With DFT (PBEsol), we obtain for CuAg3Co2 (space group P2/m) (at p = 3 GPa) a longest Co bond length in the first coordination shell of 2.798 Å and a volumetric strain of -2.028 %.

Calculations on zirconium trisulfide (ZrS3) (space group P21/m) (-1% isotropic strain within the (001) plane) with GFN1-xTB (tight binding) (remark: doubtful: it relaxed to a cell whose proportions differ from the given one's by over 8%) yield an E_strained − E_unstrained of 1.400 meV/atom and an average in-plane stress (tensile positive) of -1.209 GPa.

Calculations on TiSnSr2O6 (space group Fm-3m) with SevenNet-0 (machine-learned potential) yield a formation enthalpy of -2.7 eV per atom.

With r2SCAN meta-GGA, we obtain for RhRu (space group R-3m) (-1.5% isotropic strain within the (11-20) plane) a volume per atom of 13 Å3/atom.